## Cu3CoRh2O6 (space group P-3m1)
r2SCAN+U results
computed band gap: 1.03 eV

## RbLi2I3 (space group Imm2)
DD-r2SCANH with spin-orbit coupling results
computed band gap: 5.92 eV

## LiTiAlB6 (space group P6mm)
r²SCAN results
computed band gap: 0.00 eV

## K2SrBeI4Br2 (space group Cmc2_1, No. 36)
HSE results
computed band gap: 5.07 eV